compound	case	functional	remark	length of the new Cl-Al bond in the product [Å]
amorphous-state AlF3	ligand transfer F* + AlCl(CH3)2 → Cl* + AlF(CH3)2, which hands Cl to a top Al atom (originally bonded to 5 F), surface area of 1.39 nm² per cell	r²SCAN+rVV10	one site of one small amorphous model	2.08
amorphous Al2O3 with 7.2×10¹⁴ F atoms/cm²	ligand transfer F* + SiCl4 → Cl* + SiFCl3, which hands Cl to a top Al atom (originally bonded to 2 O and 2 F), surface area of 1.11 nm² per cell	r²SCAN+rVV10	one patch of a glass that a learned potential made; the surface is metastable, as it has a lower form	2.08